First-principles data

According to r2SCAN+rVV10, the etch step (*GeH)(*Si)2SiH + Cl2(g) → (*Si)2SiHCl + *GeHCl (Cl2 breaking the Si-Ge dimer bond) on Si0.5Ge0.5(100)-(2×1), with one H on each dimer atom (at the Si that starts bonded to H at 1.49, Si at 2.35, Si at 2.36 and Ge at 2.46 Å, whose 2.46 Å bond breaks, 1.22 nm² cell) (remark: one random arrangement of the alloy; the molecule's second half may instead land elsewhere or escape) has a change in surface-normal dipole per cell with products adsorbed vs. the pre-reaction surface (outward positive) of -0.27 e Å.

At the r2SCAN+rVV10 level, the etch step (*N)2(*NH)Si(NH2) + HF(g) → (*N)(*NH)SiF(NH2) + *NH (HF breaking the Si-N back bond (to *N)) on amorphous Si3N4 surface terminated with 4.3 NH2 and 4.3 NH per nm² (initial d(Si-N) = 1.71, 1.71, 1.81, 1.85 Å at the reacting Si, 1.85 Å bond broken, cell area 1.16 nm²) (remark: its edge-sharing tetrahedra may be unusually reactive; one patch of a glass that a learned potential made; one site of one small amorphous model; the surface is metastable, as it has a lower form) shows a change in surface-normal dipole per cell with products adsorbed vs. the pre-reaction surface (outward positive) of -0.07 e Å.

At the r2SCAN+rVV10 level, the reaction Si-H* + LaCp3 → Si-La(C5H5)2* + CpH (ligand exchange on a hydrogen-ended surface) on H/Si(100)-(2×1) with one H at each end of every dimer (simulation cell of area 1.18 nm²) shows a transition-state shift in the cell's outward dipole with respect to the surface before the reaction step of 0.33 e Å and a reaction-induced change in the cell's outward surface dipole, with any gaseous byproduct removed, relative to the surface before the step of 0.44 e Å.

According to r2SCAN+rVV10, the etch step (*O)2SiF2 + H(g) → (*O)SiHF2 + *O• (H• breaking the Si-O back bond, from the Si side; once the site has reacted with 1 HF) on amorphous SiO2 with 4.1 OH per nm² (at a site with one Si that starts bonded to F at 1.57, F at 1.58, O at 1.60 and O at 1.61 Å, whose 1.61 Å bond breaks, 1.45 nm² cell) (remark: its electronic state is in doubt; one patch of a glass that a learned potential made; one site of one small amorphous model; other bonds change too; the surface is metastable, as it has a lower form) has a change in surface-normal dipole per cell with products adsorbed vs. the pre-reaction surface (outward positive) of -0.34 e Å.

According to r2SCAN+rVV10, the etch step (*Ge)2(*GeH)Ge(CH3) + HCl(g) → (*Ge)2GeCl(CH3) + *GeH2 (HCl breaking the Ge-Ge dimer bond) on (2×1)-reconstructed Ge(100) surface with each dimer atom capped by a single H (in-plane cell area of 1.28 nm²) has a difference in outward supercell dipole between the transition state and the starting surface (TS minus surface) of -0.48 e Å, a Hirshfeld charge at the saddle point on the Cl atom taking part in the reaction of -0.28 e, a Hirshfeld charge at the saddle point on the H atom taking part in the reaction of -0.04 e and a change in surface-normal dipole per cell with products adsorbed vs. the pre-reaction surface (outward positive) of -0.15 e Å.